Computed values

formula  space group  theory  result
YSnTe  P4/nmm  r2SCAN+rVV10  ⟨q_Bader⟩(Y) 1.74 e; ⟨q_Bader⟩(Sn) -0.53 e; ⟨q_Bader⟩(Te) -1.21 e
Zr4GaGe3  Pm  DFT (r2SCAN)  ⟨q_Bader⟩(Zr) 1.34 e; ⟨q_Bader⟩(Ga) -1.10 e; ⟨q_Bader⟩(Ge) -1.42 e
MnCo5  Cmmm  DFT (r2SCAN)  ⟨q_Bader⟩(Mn) 0.45 e; ⟨q_Bader⟩(Co) -0.09 e
C11H21O2P  P-1  r2SCAN+rVV10  ⟨q_Bader⟩(C) -0.05 e; ⟨q_Bader⟩(H) 0.02 e; ⟨q_Bader⟩(P) 3.00 e; ⟨q_Bader⟩(O) -1.38 e
BaCaSn2O6  Pmn21  DFT (r2SCAN)  ⟨q_Bader⟩(Ba) 1.56 e; ⟨q_Bader⟩(Ca) 1.62 e; ⟨q_Bader⟩(Sn) 2.57 e; ⟨q_Bader⟩(O) -1.39 e
Cs3EuP2S8  P21  r2SCAN+rVV10  ⟨q_Bader⟩(Cs) 0.83 e; ⟨q_Bader⟩(Eu) 1.77 e; ⟨q_Bader⟩(P) 1.66 e; ⟨q_Bader⟩(S) -0.95 e
Ca4Mg3Au  P4/mmm  DFT (r2SCAN)  ⟨q_Bader⟩(Ca) 1.24 e; ⟨q_Bader⟩(Mg) -1.05 e; ⟨q_Bader⟩(Au) -1.80 e
Hf2ZrNbO  P4/mmm  DFT (r2SCAN)  ⟨q_Bader⟩(Hf) 0.80 e; ⟨q_Bader⟩(Zr) 0.98 e; ⟨q_Bader⟩(Nb) -1.02 e; ⟨q_Bader⟩(O) -1.56 e